Computed values

Task: estimate the vdW-DF-cx result for a sheet of NbS2 (two layers, parallel, S over a hollow).
Answer: work function 6.20 eV

Task: estimate the DFT-PBE result for a nanosheet of HfSTe (parallel bilayer, S-on-Te stacking) (remark: doubtful).
Answer: work function 4.71 eV

Q: What does PBE+D3(BJ) give for a nanosheet of TaS2 (double layer, interlayer rotation 180°, S at the Ta top site)?
A: The work function is 5.93 eV.

Q: What does WC give for a sheet of C (two layers, parallel, C over C) (remark: doubtful)?
A: The work function is 4.34 eV.